Calculated properties

crystal & system & functional & result \\
\hline
second transition state in the aqueous cleavage of the Ge-Ge bond of GeF3-GeH3 (a cluster model of germanium) by OH⁻ & 3 further explicit waters, etchant at 1 mol/L, associative path; at this point: Ge-O forms, Ge-Ge breaks and H transfer & B3LYP-D4/C-PCM & germanium–germanium separation along the bond to the leaving group 3.546 Å; unsigned wavenumber of the imaginary mode 96 cm⁻¹; forming Ge–O bond distance 1.914 Å; entering group–reaction centre–leaving group angle 64 ° \\
the second transition state in the aqueous cleavage of the Ge-Ge bond of GeH2(GeH3)-GeH3 (a cluster model of germanium) by OH⁻ & 3 further explicit waters, etchant at 1 mol/L, direct path with no adduct; at this point: H transfer & B3LYP-D4/C-PCM & germanium–germanium separation along the bond to the leaving group 4.170 Å; unsigned wavenumber of the imaginary mode 1294 cm⁻¹ \\
first transition state in the aqueous cleavage of the Ge-Ge bond of Ge(GeH3)F2-GeH3 (a cluster model of germanium) by water & 3 further explicit waters, in pure water, direct path with no adduct; at this point: Ge-O forms, Ge-Ge breaks and H transfer & B3LYP-D4/C-PCM & germanium–germanium separation along the bond to the leaving group 3.613 Å; unsigned wavenumber of the imaginary mode 60 cm⁻¹; forming Ge–O bond distance 1.802 Å; entering group–reaction centre–leaving group angle 67 ° \\
intermediate in the aqueous cleavage of the Ge-Ge bond of GeH(GeH3)(OH)-GeH3 (a cluster model of germanium) by water & 3 further explicit waters, in pure water, direct path with no adduct; at this point: with the bond broken and a new group on the center & B3LYP-D4/C-PCM & germanium–germanium separation along the bond to the leaving group 4.187 Å \\
the first intermediate in the aqueous cleavage of the Ge-Ge bond of GeH(GeH3)F-GeH3 (a cluster model of germanium) by HF2⁻ & 3 further explicit waters, etchant at 1 mol/L, associative path; at this point: adduct & B3LYP-D4/C-PCM & germanium–germanium separation along the bond to the leaving group 2.439 Å \\
the second transition state in the aqueous cleavage of the Ge-Ge bond of Ge(GeH3)(OH)2-GeH3 (a cluster model of germanium) by HF2⁻ & 3 further explicit waters, etchant at 1 mol/L, associative path; at this point: Ge-Ge breaks and H transfer & B3LYP-D4/C-PCM & germanium–germanium separation along the bond to the leaving group 3.135 Å; unsigned wavenumber of the imaginary mode 92 cm⁻¹ \\
Ge(GeH$_3$)(OH)$_2$–GeH$_3$ molecule in water & initial state, bond at the dash not yet attacked & B3LYP-D4/C-PCM & germanium–germanium separation along the bond to the leaving group 2.448 Å \\
GeH(GeH$_3$)(SiH$_3$)–GeH$_3$ molecule in water & initial state, bond at the dash not yet attacked & B3LYP-D4/C-PCM & germanium–germanium separation along the bond to the leaving group 2.439 Å \\